Simulation summary

formula  space group  functional  remark  net spin moment [Bohr magnetons per atom]
Ba2BN2H3  Cm, No. 8  DFT-r2SCAN  -  0.00
Nb2Be17  R-3m, No. 166  DFT-r2SCAN  -  0.00
NaNbNi2Sb2  I-42d, No. 122  DFT-r2SCAN  -  0.00
Mn6PdAu2  Immm, No. 71  DFT-r2SCAN  -  0.00
Nd2Sn3Sb5  I4/mmm, No. 139  r²SCAN+rVV10  4f moments left out  0.00
AgCrS2  R3m, No. 160  r²SCAN+rVV10  -  0.00
Ti11Ag6  I4/mmm, No. 139  DFT-r2SCAN  -  0.00
Li2LaVN3  C2/m, No. 12  r²SCAN+rVV10  -  0.00
CoCrO3  Pnma, No. 62  r²SCAN+U  -  0.20
FeRhSi  P-3m1, No. 164  r²SCAN+rVV10  -  0.95
KTbSe2  R-3m, No. 166  DFT-PBE  4f moments left out  0.00
TiCo3B2  P6/mmm, No. 191  DFT-r2SCAN  -  0.00
RbFeTe2  C2/c  r²SCAN+rVV10  -  0.00
double perovskite Ca2MnReO6  -  r²SCAN+rVV10  -  0.00
Mn2TiRuO6  P-1  r²SCAN+U  the magnetic order is undecided  0.80
TiRhIr  Pnma, No. 62  DFT-r2SCAN  -  0.00
Rb3As7  Cm, No. 8  r²SCAN+rVV10  -  0.00
Ba2MnZn2Sb2O2  I4/mmm, No. 139  DFT-r2SCAN  the magnetic order is undecided  0.00
Ba2LuGaO5  Cmcm, No. 63  DFT-HSE06  -  0.00
BeMoN2  P6_3mc, No. 186  DFT-r2SCAN  -  0.00
rock-salt HoAs  -  DFT-PBE  4f moments left out  0.00
L10 MnPt  -  DFT-r2SCAN  -  0.00
CuCo2ScO6  R3, No. 146  r²SCAN+rVV10  -  0.20
ThB12  Fm-3m  DFT-PBE  -  0.00
PbPtF6  R-3, No. 148  DFT-HSE06  -  0.00
Rb3Hg4F12  Im-3m  DFT-r2SCAN  -  0.00
CaAlSiN3  Cc  DFT-r2SCAN  -  0.00
HfZrCo2  Fm-3m  DFT-PBEsol  the magnetic order is undecided  0.00
Cs3Mn2P2H  I4/mmm, No. 139  DFT-r2SCAN  -  0.00
Cs6KO2I  Fm-3m  DFT-r2SCAN  -  0.00
CsHgCl3  Pmm2, No. 25  DFT-HSE06  -  0.00
La2MgAg4In  P4/mmm, No. 123  DFT-r2SCAN  -  0.00